According to r2SCAN+rVV10, C_{Se} in cristobalite-like germanium(IV) selenide [I-42d] has a distance from the C atom to its nearest neighbour, Se (charge +2) of 1.79 Å, a displacement of the C atom from the lattice site (charge +2) of 1.16 Å, a distance from the C atom to its nearest neighbour, Se (charge +1) of 1.87 Å and a displacement of the C atom from the lattice site (charge +1) of 1.08 Å.